Calculated properties

compound	system	functional	remark	transition-state destabilization relative to the clean surface, both energies referenced to the gas (positive = less stable) [eV]
the reaction Ru(dmbd)(CO)3* + O* → Ru(dmbd)(CO)2* + CO2* on Ru(0001) precovered with 7.5 O per nm²	1.59 nm² cell, dmbd: 2,3-dimethylbutadiene	r²SCAN+rVV10//rev-vdW-DF2	the same calculation in rev-vdW-DF2 missed its lab check on clean surfaces' barriers; the barrier may be too high, as the path starts above the reactants' lowest state; only an estimate, as no saddle converged; the clean surface's cell may differ in width; the clean surface's value is doubtful	3.42